Calculated properties

reaction AlH2* → AlH* + H* on η2-CuAl(001) / non-spin-polarized r2SCAN+rVV10//rev-vdW-DF2 (remark: the same calculation in rev-vdW-DF2 missed its lab check; these minima needn't be the lowest) / E$_a$ (forward, from the last local minimum before the TS) 0.357 eV / reverse activation energy relative to the adjacent product-side local minimum 0.093 eV
the reaction Ir(C2H4)(Cp)* → Ir(Cp)* + C2H4* on Ir(100) / non-spin-polarized r2SCAN+rVV10//rev-vdW-DF2 (remark: the same calculation in rev-vdW-DF2 missed its lab check; these minima needn't be the lowest) / E$_a$ (forward, from the last local minimum before the TS) 0.189 eV / reverse activation energy relative to the adjacent product-side local minimum 0.681 eV